hydrogen-passivated Ge(100)-2×1 surface with a single H on every dimer atom, surface Ge atom (bonded to 3 Ge, and to Ti of the adsorbate; 0.2 Å above the adsorbate-free surface's top heavy atom) beside the adsorbed product of the step Ge-H* + Ti(NMe2)4 → Ge-Ti(NMe2)3* + HNMe2, adsorption density 0.78 nm⁻² by r2SCAN+rVV10 (remark: the product may have lower forms) => lower end of the Ge–Ge bond-length range 2.48 angstrom, largest bond length d(Ge–Ge) 2.53 angstrom, germanium–titanium bond distance to the adsorbate 2.68 angstrom